DFT results

Compound, System, Theory, Lowest of three vibrational eigenfrequencies with only the B atom free to move [cm-1], Wavenumber ν̃ of the second highest of three localised boron vibrations in a static lattice [cm-1], "B local vibrational mode (LVM) frequency, highest of three, host frozen [cm-1]"
interstitial B beneath the Al-terminated (110) surface of γ-TiAl, "indices of the four-atom cell, 1.5 B atoms/nm², most stable site 2.15 to 5 Å deep", rev-vdW-DF2, 625, 648, 650